{"compound": "glassy Co67Fe11Ta10B12", "method": "DFT-r2SCAN", "remark": "a learned potential made the glass; some cells are partly ordered", "harmonic vibrational heat capacity per unit mass at 100 K [J/g·K]": 0.195, "harmonic vibrational heat capacity per unit mass at 150 K [J/g·K]": 0.264, "harmonic vibrational heat capacity per unit mass at 200 K [J/g·K]": 0.303, "harmonic vibrational heat capacity per unit mass at 250 K [J/g·K]": 0.326, "harmonic vibrational heat capacity per unit mass at 300 K [J/g·K]": 0.341, "harmonic vibrational heat capacity per unit mass at 400 K [J/g·K]": 0.357}
{"compound": "glassy Co86Zr7B7", "method": "DFT-r2SCAN", "remark": "a learned potential made the glass", "harmonic vibrational heat capacity per unit mass at 500 K [J/g·K]": 0.415, "harmonic vibrational heat capacity per unit mass at 600 K [J/g·K]": 0.420}
{"compound": "64.8HfO2·13.6Al2O3·21.6MgO glass", "method": "r2SCAN+rVV10", "remark": "a learned potential made the glass", "harmonic vibrational heat capacity per unit mass at 100 K [J/g·K]": 0.133, "harmonic vibrational heat capacity per unit mass at 150 K [J/g·K]": 0.208, "harmonic vibrational heat capacity per unit mass at 200 K [J/g·K]": 0.269, "harmonic vibrational heat capacity per unit mass at 250 K [J/g·K]": 0.316, "harmonic vibrational heat capacity per unit mass at 300 K [J/g·K]": 0.351, "harmonic vibrational heat capacity per unit mass at 400 K [J/g·K]": 0.396}
{"compound": "Ge29As12Te59 glass", "method": "r2SCAN+rVV10", "remark": "a learned potential made the glass", "harmonic vibrational heat capacity per unit mass at 100 K [J/g·K]": 0.184, "harmonic vibrational heat capacity per unit mass at 150 K [J/g·K]": 0.209, "harmonic vibrational heat capacity per unit mass at 200 K [J/g·K]": 0.220, "harmonic vibrational heat capacity per unit mass at 250 K [J/g·K]": 0.226, "harmonic vibrational heat capacity per unit mass at 300 K [J/g·K]": 0.229, "harmonic vibrational heat capacity per unit mass at 400 K [J/g·K]": 0.232}
{"compound": "(GeO2)0.61(TiO2)0.39 glass", "method": "r2SCAN+rVV10", "remark": "a learned potential made the glass", "harmonic vibrational heat capacity per unit mass at 100 K [J/g·K]": 0.231, "harmonic vibrational heat capacity per unit mass at 150 K [J/g·K]": 0.344, "harmonic vibrational heat capacity per unit mass at 200 K [J/g·K]": 0.433, "harmonic vibrational heat capacity per unit mass at 250 K [J/g·K]": 0.503, "harmonic vibrational heat capacity per unit mass at 300 K [J/g·K]": 0.558, "harmonic vibrational heat capacity per unit mass at 400 K [J/g·K]": 0.633}
{"compound": "amorphous Ni74B20Si6", "method": "DFT-r2SCAN", "remark": "a learned potential made the glass", "harmonic vibrational heat capacity per unit mass at 100 K [J/g·K]": 0.228, "harmonic vibrational heat capacity per unit mass at 150 K [J/g·K]": 0.326, "harmonic vibrational heat capacity per unit mass at 200 K [J/g·K]": 0.387, "harmonic vibrational heat capacity per unit mass at 250 K [J/g·K]": 0.425, "harmonic vibrational heat capacity per unit mass at 300 K [J/g·K]": 0.451, "harmonic vibrational heat capacity per unit mass at 400 K [J/g·K]": 0.480}
{"compound": "amorphous Ti49Ge34Al17 oxide", "method": "r2SCAN+rVV10", "remark": "a learned potential made the glass", "harmonic vibrational heat capacity per unit mass at 500 K [J/g·K]": 0.751, "harmonic vibrational heat capacity per unit mass at 600 K [J/g·K]": 0.783}
{"compound": "83Ta2O5·17Bi2O3 glass", "method": "r2SCAN+rVV10", "remark": "a learned potential made the glass", "harmonic vibrational heat capacity per unit mass at 100 K [J/g·K]": 0.128, "harmonic vibrational heat capacity per unit mass at 150 K [J/g·K]": 0.182, "harmonic vibrational heat capacity per unit mass at 200 K [J/g·K]": 0.224, "harmonic vibrational heat capacity per unit mass at 250 K [J/g·K]": 0.256, "harmonic vibrational heat capacity per unit mass at 300 K [J/g·K]": 0.280, "harmonic vibrational heat capacity per unit mass at 400 K [J/g·K]": 0.311}
{"compound": "78.2HfO2·11.7Al2O3·10.1TiO2 glass", "method": "r2SCAN+rVV10", "remark": "a learned potential made the glass", "harmonic vibrational heat capacity per unit mass at 100 K [J/g·K]": 0.126, "harmonic vibrational heat capacity per unit mass at 150 K [J/g·K]": 0.193, "harmonic vibrational heat capacity per unit mass at 200 K [J/g·K]": 0.247, "harmonic vibrational heat capacity per unit mass at 250 K [J/g·K]": 0.289, "harmonic vibrational heat capacity per unit mass at 300 K [J/g·K]": 0.321, "harmonic vibrational heat capacity per unit mass at 400 K [J/g·K]": 0.362}
{"compound": "Si21B35C44 glass (mass density 2.629 g cm⁻³)", "method": "r2SCAN+rVV10", "remark": "a learned potential made the glass", "harmonic vibrational heat capacity per unit mass at 500 K [J/g·K]": 1.24, "harmonic vibrational heat capacity per unit mass at 600 K [J/g·K]": 1.34}
{"compound": "Ge19Si11As29Se41 glass", "method": "r2SCAN+rVV10", "remark": "a learned potential made the glass", "harmonic vibrational heat capacity per unit mass at 500 K [J/g·K]": 0.341, "harmonic vibrational heat capacity per unit mass at 600 K [J/g·K]": 0.344}
{"compound": "amorphous B37N32H31 at 2.405 g/cm³", "method": "r2SCAN+rVV10", "remark": "a learned potential made the glass; the glass is under strong stress", "harmonic vibrational heat capacity per unit mass at 500 K [J/g·K]": 1.60, "harmonic vibrational heat capacity per unit mass at 600 K [J/g·K]": 1.82}
{"compound": "Si0.72Ca0.17B0.11O0.562N0.809 glass", "method": "r2SCAN+rVV10", "remark": "a learned potential made the glass", "harmonic vibrational heat capacity per unit mass at 100 K [J/g·K]": 0.224, "harmonic vibrational heat capacity per unit mass at 150 K [J/g·K]": 0.374, "harmonic vibrational heat capacity per unit mass at 200 K [J/g·K]": 0.507, "harmonic vibrational heat capacity per unit mass at 250 K [J/g·K]": 0.621, "harmonic vibrational heat capacity per unit mass at 300 K [J/g·K]": 0.716, "harmonic vibrational heat capacity per unit mass at 400 K [J/g·K]": 0.859}
{"compound": "53.8In2O3·46.2GeO2 glass", "method": "r2SCAN+rVV10", "remark": "a learned potential made the glass", "harmonic vibrational heat capacity per unit mass at 100 K [J/g·K]": 0.173, "harmonic vibrational heat capacity per unit mass at 150 K [J/g·K]": 0.252, "harmonic vibrational heat capacity per unit mass at 200 K [J/g·K]": 0.313, "harmonic vibrational heat capacity per unit mass at 250 K [J/g·K]": 0.358, "harmonic vibrational heat capacity per unit mass at 300 K [J/g·K]": 0.392, "harmonic vibrational heat capacity per unit mass at 400 K [J/g·K]": 0.435}
{"compound": "42.9B2O3·57.1SiO2 glass", "method": "r2SCAN+rVV10", "remark": "a learned potential made the glass", "harmonic vibrational heat capacity per unit mass at 500 K [J/g·K]": 1.10, "harmonic vibrational heat capacity per unit mass at 600 K [J/g·K]": 1.19}
{"compound": "Ge22.22Sb22.22Te55.56 glass", "method": "r2SCAN+rVV10", "remark": "a learned potential made the glass", "harmonic vibrational heat capacity per unit mass at 500 K [J/g·K]": 0.217, "harmonic vibrational heat capacity per unit mass at 600 K [J/g·K]": 0.217}
{"compound": "57.1ZnO·16.1In2O3·18.6SnO2·8.1Ga2O3 glass", "method": "r2SCAN+rVV10", "remark": "a learned potential made the glass", "harmonic vibrational heat capacity per unit mass at 100 K [J/g·K]": 0.193, "harmonic vibrational heat capacity per unit mass at 150 K [J/g·K]": 0.279, "harmonic vibrational heat capacity per unit mass at 200 K [J/g·K]": 0.344, "harmonic vibrational heat capacity per unit mass at 250 K [J/g·K]": 0.391, "harmonic vibrational heat capacity per unit mass at 300 K [J/g·K]": 0.425, "harmonic vibrational heat capacity per unit mass at 400 K [J/g·K]": 0.467}
{"compound": "65.3Al2O3·26.4SiO2·8.3TiO2 glass", "method": "r2SCAN+rVV10", "remark": "a learned potential made the glass", "harmonic vibrational heat capacity per unit mass at 500 K [J/g·K]": 0.992, "harmonic vibrational heat capacity per unit mass at 600 K [J/g·K]": 1.05}
{"compound": "glassy Ti57Cu33B10", "method": "DFT-r2SCAN", "remark": "a learned potential made the glass", "harmonic vibrational heat capacity per unit mass at 100 K [J/g·K]": 0.267, "harmonic vibrational heat capacity per unit mass at 150 K [J/g·K]": 0.359, "harmonic vibrational heat capacity per unit mass at 200 K [J/g·K]": 0.408, "harmonic vibrational heat capacity per unit mass at 250 K [J/g·K]": 0.437, "harmonic vibrational heat capacity per unit mass at 300 K [J/g·K]": 0.455, "harmonic vibrational heat capacity per unit mass at 400 K [J/g·K]": 0.475}
{"compound": "Ga23As37S40 glass", "method": "r2SCAN+rVV10", "remark": "a learned potential made the glass", "harmonic vibrational heat capacity per unit mass at 500 K [J/g·K]": 0.426, "harmonic vibrational heat capacity per unit mass at 600 K [J/g·K]": 0.430}
{"compound": "amorphous Fe56Co19B15W10", "method": "DFT-r2SCAN", "remark": "a learned potential made the glass", "harmonic vibrational heat capacity per unit mass at 500 K [J/g·K]": 0.379, "harmonic vibrational heat capacity per unit mass at 600 K [J/g·K]": 0.385}
{"compound": "Al0.54Si0.46O0.709N0.681 glass", "method": "r2SCAN+rVV10", "remark": "a learned potential made the glass", "harmonic vibrational heat capacity per unit mass at 500 K [J/g·K]": 0.985, "harmonic vibrational heat capacity per unit mass at 600 K [J/g·K]": 1.05}
{"compound": "95.8SiO2·4.2B2O3 glass", "method": "r2SCAN+rVV10", "remark": "a learned potential made the glass; the cells have voids", "harmonic vibrational heat capacity per unit mass at 100 K [J/g·K]": 0.262, "harmonic vibrational heat capacity per unit mass at 150 K [J/g·K]": 0.412, "harmonic vibrational heat capacity per unit mass at 200 K [J/g·K]": 0.539, "harmonic vibrational heat capacity per unit mass at 250 K [J/g·K]": 0.647, "harmonic vibrational heat capacity per unit mass at 300 K [J/g·K]": 0.739, "harmonic vibrational heat capacity per unit mass at 400 K [J/g·K]": 0.883}
{"compound": "amorphous B63Ca37 oxide", "method": "r2SCAN+rVV10", "remark": "a learned potential made the glass", "harmonic vibrational heat capacity per unit mass at 500 K [J/g·K]": 1.05, "harmonic vibrational heat capacity per unit mass at 600 K [J/g·K]": 1.11}
{"compound": "Ge31Se46S23 glass", "method": "r2SCAN+rVV10", "remark": "a learned potential made the glass", "harmonic vibrational heat capacity per unit mass at 500 K [J/g·K]": 0.365, "harmonic vibrational heat capacity per unit mass at 600 K [J/g·K]": 0.368}
{"compound": "amorphous Al47Y26Si14B13 oxynitride with 32% N", "method": "r2SCAN+rVV10", "remark": "a learned potential made the glass", "harmonic vibrational heat capacity per unit mass at 500 K [J/g·K]": 0.782, "harmonic vibrational heat capacity per unit mass at 600 K [J/g·K]": 0.824}
{"compound": "44.3La2O3·29.6Al2O3·26.1ZrO2 glass", "method": "r2SCAN+rVV10", "remark": "a learned potential made the glass", "harmonic vibrational heat capacity per unit mass at 100 K [J/g·K]": 0.184, "harmonic vibrational heat capacity per unit mass at 150 K [J/g·K]": 0.270, "harmonic vibrational heat capacity per unit mass at 200 K [J/g·K]": 0.333, "harmonic vibrational heat capacity per unit mass at 250 K [J/g·K]": 0.380, "harmonic vibrational heat capacity per unit mass at 300 K [J/g·K]": 0.415, "harmonic vibrational heat capacity per unit mass at 400 K [J/g·K]": 0.459}
{"compound": "glassy Ta46Ti44Ni10", "method": "DFT-r2SCAN", "remark": "a learned potential made the glass; some cells are partly ordered", "harmonic vibrational heat capacity per unit mass at 100 K [J/g·K]": 0.150, "harmonic vibrational heat capacity per unit mass at 150 K [J/g·K]": 0.185, "harmonic vibrational heat capacity per unit mass at 200 K [J/g·K]": 0.201, "harmonic vibrational heat capacity per unit mass at 250 K [J/g·K]": 0.210, "harmonic vibrational heat capacity per unit mass at 300 K [J/g·K]": 0.214, "harmonic vibrational heat capacity per unit mass at 400 K [J/g·K]": 0.220}
{"compound": "55La2O3·40Al2O3·5Ta2O5 glass", "method": "r2SCAN+rVV10", "remark": "a learned potential made the glass", "harmonic vibrational heat capacity per unit mass at 500 K [J/g·K]": 0.469, "harmonic vibrational heat capacity per unit mass at 600 K [J/g·K]": 0.484}
{"compound": "(SnO2)0.78(In2O3)0.22 glass", "method": "r2SCAN+rVV10", "remark": "a learned potential made the glass", "harmonic vibrational heat capacity per unit mass at 100 K [J/g·K]": 0.158, "harmonic vibrational heat capacity per unit mass at 150 K [J/g·K]": 0.233, "harmonic vibrational heat capacity per unit mass at 200 K [J/g·K]": 0.292, "harmonic vibrational heat capacity per unit mass at 250 K [J/g·K]": 0.336, "harmonic vibrational heat capacity per unit mass at 300 K [J/g·K]": 0.368, "harmonic vibrational heat capacity per unit mass at 400 K [J/g·K]": 0.408}
{"compound": "glassy Co39Fe34B22P5", "method": "DFT-r2SCAN", "remark": "a learned potential made the glass", "harmonic vibrational heat capacity per unit mass at 500 K [J/g·K]": 0.508, "harmonic vibrational heat capacity per unit mass at 600 K [J/g·K]": 0.518}
{"compound": "amorphous Sb16Sn9Se75", "method": "r2SCAN+rVV10", "remark": "a learned potential made the glass", "harmonic vibrational heat capacity per unit mass at 100 K [J/g·K]": 0.209, "harmonic vibrational heat capacity per unit mass at 150 K [J/g·K]": 0.241, "harmonic vibrational heat capacity per unit mass at 200 K [J/g·K]": 0.256, "harmonic vibrational heat capacity per unit mass at 250 K [J/g·K]": 0.264, "harmonic vibrational heat capacity per unit mass at 300 K [J/g·K]": 0.268, "harmonic vibrational heat capacity per unit mass at 400 K [J/g·K]": 0.273}